HfMoW2Si4 (space group Pmmm) was studied in r²SCAN+SOC, where its formation energy per atom equals 0.04 eV per atom. magnesium indium selenide (space group R-3m) was studied in r²SCAN+D3(BJ), where its average volume per atom equals 27.1 Å3/atom. IrCo5 (space group P-62m) was studied in r²SCAN, where its formation energy per atom equals -0.01 eV per atom. Ru2CoNiAl4 (space group P4mm) was studied in PET-OMat-S (machine-learned potential), where its minimum optical phonon frequency ω_min at the Γ point (imaginary modes negative) equals 109.0 cm⁻¹. Sr2Bi2O2Se3 (space group C2/m) was studied in MS-PBEl, where its calculated lowest direct bandgap equals 1.352 eV. Within LDA, W2RuCo5 (space group Amm2) is found to have a calculated bandgap energy of 0.00 eV. Within PBEsol+DMFT, ScIrFeB2 (space group I-4m2) is found to have a largest long-lived d-shell local moment in the paramagnetic state of 1.174 μB, a maximum instantaneous local moment of a d shell of 2.046 μB and a mass enhancement m*/m of 2.043. Within r²SCAN, La2Mo4O15 (space group P2_1/c) (-0.5% biaxial strain in the (001) plane) is found to have a first-shell Mo bond distance (max.) of 1.822 Å and an εzz (z normal to the (001) plane) of 0.440 %. Within HSE, MoCo7 (space group P-6m2) is found to have a calculated bandgap energy of 0.00 eV. ZnBi2 (space group P-3m1) (+1.8% shear strain between [1-100] and [0001]) was studied in TPSS, where its avg. Fermi velocity vF equals 6.977 10⁵ m/s. CoAgPtNiAl4 (space group Pmmm) was studied in LDA, where its average DOS within approximately ±0.2 eV of the Fermi level equals 0.447 states/eV per atom and its maximum local spin moment equals 0.000 μB. Mg2LaNi (space group Cmcm) was studied in r²SCAN, where its formation energy per atom equals -0.23 eV per atom. Ti2Ni7 (space group C2/m) was studied in LDA (remark: doubtful: it includes the strain energy of another functional's geometry), where its formation energy per atom equals -0.36 eV per atom. NaSbS2 (space group C2/c) was studied in GGA-PBEsol, where its bulk modulus B0 equals 28 GPa. Within vdW-DF3-opt2, SrAuBi (space group P63/mmc) is found to have a bulk modulus B0 of 46 GPa. Cs2Ag2HfS4 (space group C222) was studied in PET-MAD-S 1.6 (machine-learned potential) (remark: without LO-TO splitting), where its ω_max(Γ) equals 360 cm⁻¹.